Formula  Case  Method  Bader partial charge on the reacting Mo atom in the transition-state structure [e]  Bader partial charge on the reacting C atom in the transition-state structure [e]  Bader partial charge on the reacting H atom in the transition-state structure [e]
bare Mo(110)  reaction GaMe3 → C3H8Ga* + H* (by C-H scission; GaMe3 = trimethylgallium), 1.12 nm² cell  r2SCAN+rVV10  0.35  -0.60  -0.26